Computed values

compound & system & theory & remark & result \\
\hline
uncovered (110) face of tungsten & surface W atom (bonded to 10 W, and to B of the adsorbate; level with the adsorbate-free surface's top heavy atom; one of 3 alike) beside reacted BCl3 (split into BCl (on W) and 2 × Cl (on W)), adsorbate coverage of 0.88 per nm² & PBEsol ΔSCF on r2SCAN+rVV10 geometries & its lab check passed, but had no case like this; other products may be lower & W 4f7/2 core-level binding energy relative to EF (calibrated against one experimental peak) 31.05 eV; W 4f7/2 binding energy shift relative to the substrate peak -0.34 eV \\
monoclinic HfO2(010) between W(110) electrodes with 5.6 more O per nm² & W atom (bonded to 3 O at 2.11 to 2.46 Å and 7 W at 2.65 to 3.23 Å; in the electrode's outer plane) in a stack & LAK ΔSCF on r2SCAN geometries & atoms' shifts narrowly missed their lab check; one small model of the interface & W 4f7/2 core-level binding energy referenced to EF and calibrated against one experimental peak 31.74 eV; EB(W 4f) − mean EB(W 4f, electrode interior) 0.58 eV \\